monoclinic Cu₂SiS₃ [Cc, monoclinic] was studied in derived from DFT (r²SCAN), where its band gap of the r2SCAN run from which G0W0 starts equals 1.61 eV.

Hg₅Sr [P6/mmm, hexagonal] was studied in r2SCAN, where its density equals 10.95 g/cm³, its energy above competing phases equals 105 meV/atom, its cohesive energy equals 0.91 eV/atom and its states at Fermi level equals 0.42 per eV per atom.

InBaF₅ [C2/c, monoclinic] was studied in G0W0 from r²SCAN (with r²SCAN's spin-orbit coupling added), where its calculated least direct gap by G0W0 with spin-orbit coupling equals 8.55 eV and its calculated excess of the least direct gap over the band gap by G0W0 with spin-orbit coupling equals 0.12 eV.

Within r2SCAN, NaCaYCdF8 [I-4m2] is found to have a net moment of 0.0 μB/atom.

Within r2SCAN, the (111) surface plane of Co₇Fe₃ [P4/mmm, tetragonal] is found to have a surface energy of 2.8 J/m2.

Nb₂ScO₆ [P4₂/mnm, tetragonal] was studied in r2SCAN, where its net moment equals 0.0 μB/atom.

Li₂O [Fm-3m, cubic] was studied in r²SCAN+rVV10, where its energy of formation equals -2.0 eV/atom. Experimentally, it has a formation enthalpy of -599.1 kJ/mol (anti-CaF2 type).

3R-InAgO₂ was studied in r²SCAN+rVV10, where its net moment equals 0.0 μB/atom.

Within r2SCAN, CaAs₃ [P-1, triclinic] is found to have a density of 4.70 g/cm³, an energy above competing phases of -27 meV/atom, a cohesive energy of 3.34 eV/atom and a states at Fermi level of 0.02 per eV per atom. In experiments on it, the density is 4.78 g/cm³ (CaP3 type, X-ray density, X-ray diffraction).

The (102) surface plane of Al₂MgGeN₄ [I-42m, tetragonal] was studied in r2SCAN, where its ionization energy equals 5.1 eV.

Bi₂SrO₄ [C2/m, monoclinic] was studied in r2SCAN, where its volume equals 19 Å³/atom.

The (100) surface plane of CrNaF₄ [P2₁/c, monoclinic] was studied in r²SCAN+U, where its surface energy equals 0.3 J/m2.